We ran LAK + Boltzmann transport with a constant mean free path on CuBe (space group Pm-3m) (r2SCAN-optimized geometry) (remark: the same calculation in r2SCAN missed its lab check) and found that its ordinary Hall effect (OHE) coefficient at 295 K (weak field, negative for electrons) is 0.459 ×10⁻¹⁰ m³/C.
When an O atom (neighbours Ga at 1.85 Å (which has 4 O), Ga at 1.94 Å (5 O), Ga at 2.01 Å (5 O)) in a-GaZnO (Ga:Zn = 1:1) (quenched, defect-free, sample ID 2) is calculated with HSE06 ΔSCF on r2SCAN geometries (remark: not checked against measurements; a learned potential made the glass), the O 1s XPS binding energy shift vs. the mean over O atoms in the defect-free film is 0.00 eV.
We ran DFT (r2SCAN) on a Zn atom (bonded to 4 O at 1.94 to 1.98 Å) (the higher in coupling of 2 such) in a-InZnO (In:Zn = 1:5) (quenched, defect-free, sample ID 1) (remark: such values missed their lab check; a learned potential made the glass) and found that its ⁶⁷Zn quadrupole coupling C_Q (eQV_zz/h) is 11.6 MHz and its EFG asymmetry parameter η is 0.39.
When a Zn atom (bonded to 4 O; 2.27 Å from the defect) at interstitial H (charge -1; as H on metal; nearest metals In at 1.8 Å, Zn at 1.9 Å, Zn at 2.1 Å, Zn at 2.3 Å and In at 3.2 Å) in a-InGaZnO4 model prepared by cooling at 3 K/ps is calculated with LAK on r2SCAN geometries (remark: such values missed their lab check; a learned potential made the glass; usually not the lowest form at this charge; includes a lasting rearrangement of the glass; the sign means little, as η is near 1), the ⁶⁷Zn quadrupole coupling C_Q (eQV_zz/h) is -21.9 MHz.
We ran optB86b-vdW on a bilayer of α-In2Se3 (fourfold side up) on α-In2Se3 (fourfold side down) sliding from AbBcA BaCcB to AbBcA CbAaC stacking (under a vertical pressure of 8 GPa, sites lettered from the bottom, anions in capitals) (remark: not checked against measurements; a layer's own planes slip at some shifts, so it may keep its form only by symmetry; the stacking is a saddle in r2SCAN+rVV10 once the layers' own planes may shear) and found that its lattice constant (fixed at the monolayer value) is 4.047 Å.
We ran PBEsol ΔSCF on r2SCAN geometries on As_Si-N_Si in silicon (charge 0, atom: As with 3 Si at 2.38 Å, part of the defect) (remark: such values missed their lab check; one k-point can split like atoms by about 0.3 eV) and found that its As 3d core-level binding energy shift relative to substitutional As on the Si site in charge state +1 is -1.20 eV.
When the etch step (*O)3SiF + HF(g) + H2O(g) → (*O)2SiF2 + *OH + H2O(g) (HF breaking the Si-O back bond, with H2O as the proton's relay) on a-SiO2 slab carrying 1.4 free OH per nm² of surface (Si site, starting coordination 1 F (1.58 Å) + 3 O (1.62, 1.64, 1.66 Å), rupture of the 1.66 Å bond, lateral cell area 1.45 nm²) is calculated with r2SCAN+rVV10 (remark: not checked against measurements; one patch of a glass that a learned potential made; one site of one small amorphous model; other bonds change too; the surface is metastable, as it has a lower form), the reaction energy from separated reactants to separated products is -1.96 eV and the energy required to desorb the volatile reaction product is 0.54 eV.
When Ta_Al in GaAl7N8 (space group Cm) (chemically ordered alloy, 4b site, 4 N neighbors, mean bond length 1.89 Å) is calculated with DFT (r2SCAN) (remark: this charge state isn't settled), the tantalum Bader net charge at a total defect charge of -1 is 1.43 e.